ωB97M-V//r2SCAN+rVV10 predicts that the etch step (*O)2SiF2 + Cl(g) → (*O)SiClF2 + *O• (Cl• breaking the Si-O back bond, from the Si side; once the site has reacted with 1 HF) on F-covered amorphous SiO2 (4.1 F atoms/nm²) (four-coordinate silicon site, initial bond distances 1.56 and 1.57 Å to fluorine, 1.60 and 1.60 Å to oxygen, 1.45 nm² cell) (remark: r2SCAN+rVV10 missed its lab check on barriers; one patch of a glass that a learned potential made; one site of one small amorphous model; semilocal DFT tends to lower or remove radicals' barriers; the surface is metastable, as it has a lower form) has an activation barrier (from the adsorbed state) of 1.40 eV, a reverse barrier of 0.09 eV and an overall barrier (largest rise from any state to a later one) of 1.40 eV.